Simulation summary

| compound | case | method | remark | closest approach of the molecule's P to any surface H atom [Å] |
|---|---|---|---|---|
| H-terminated Si₀.₅Ge₀.₅(100)-(2×1) (one H per dimer atom) | PCl3 adsorbed, simulation cell cross-section 1.22 nm² | r²SCAN+rVV10 | one random arrangement of the alloy | 2.79 |